Calculations on Ti3S2Te4 (space group P3m1, No. 156) with r2SCAN+D3(BJ) yield a ΔHf of -1.08 eV per atom.
Calculations on Tl2SrP2 (space group P6_3/mmc, No. 194) with PET-OMAD-S+D3(BJ) (machine-learned potential) yield a C44 of 9.84 GPa, a VRH Poisson's ratio of 0.331, a polycrystalline longitudinal sound velocity of 3.275 km s⁻¹, a speed of sound (shear waves, polycrystal) of 1.646 km s⁻¹ and a Debye characteristic temperature from elastic data of 185.5 K.